First-principles data

Calculations on Zr₂TiSnS₂Se₆ (Cm) (m/n superlattice, m = 1, n = 1) with rVV10 yield an E_f of -1.04 eV atom⁻¹.

Calculations on a two-dimensional structure of scandium(III) selenide (180°-twisted bilayer with Se directly above non-interfacial Se) with PET-MAD-S 1.6+D3(BJ) (machine-learned potential) yield a binding energy per unit area between the two layers of 0.342 J m⁻².

With PET-OMat-S (machine-learned potential), we obtain for Nb₄MoCo₃ (P4/mmm) a VRH shear modulus G of 52.11 GPa, a modulus of elasticity (Hill average) of 142.0 GPa, a C11 of 259.6 GPa, a C12 of 141.2 GPa, a C13 of 144.8 GPa and a C33 of 190.4 GPa.

Calculations on MgHfZrPd (P4mm) with LDA yield a D(E) averaged from about 0.4 eV below to about 0.4 eV above E_F of 0.609 states/eV per atom.

With PBEsol, we obtain for CrFeCoRu (I-4m2) (3 + 3 superlattice) (remark: doubtful) an E_f of 0.07 eV atom⁻¹.

With r2SCAN, we obtain for A15 W₃Si an E_f of -0.05 eV atom⁻¹.

Calculations on cubic LaAlO3 (Pm-3m) with PBEsol yield an a-axis length of 3.771 Å, a theoretical density of 6.622 g/cc, an average nearest-neighbor distance of 2.042 Å and an average distance between Al and its 6 nearest neighbours of 1.886 Å. In the lab, it shows a = 3.791 Å (cubic perovskite). In the lab, LaAlO3 (rhombohedral perovskite, R-3c) shows a density of 6.51 g/cm³.

With PBEsol, we obtain for PtRhCo₈ (P2₁/m) (m/n superlattice, m = 2, n = 2) a D(E) averaged from about 0.4 eV below to about 0.4 eV above E_F of 1.248 states/eV per atom, a spin polarization near the Fermi level of -45.30 % and a maximum local spin moment of 1.701 μB.

Calculations on UOTe (P4/nmm) with SevenNet-l3i5 (machine-learned potential) yield an E_f of -2.03 eV atom⁻¹.

With PET-OMat-S (machine-learned potential), we obtain for ScInSe2 (R3m) a C44 of 18.37 GPa, a maximum zone-centre phonon frequency ω_max of the modelled cell of 260.0 cm^-1, a Poisson's ratio from the Hill-averaged bulk and shear moduli of 0.279, a polycrystalline longitudinal sound velocity of 3.681 km s⁻¹, a v_t (polycrystal) of 2.039 km s⁻¹ and an elastic-constant Debye temperature T_D of 228.6 K.

With MS0, we obtain for InBiV₂O₈ (P2/c) (m/n superlattice, m = 2, n = 2) an average electron effective mass of 1.45 m₀.

Calculations on cobalt(II) fluoride (P4₂/mnm) with v2-sregTM yield a net magnetic moment μ of 1.00 μB/atom.